Calculated properties

Calculations on cubic RuCa6O8 (Fm-3m, cubic) with HSE yield a calculated E_gap of 2.07 eV.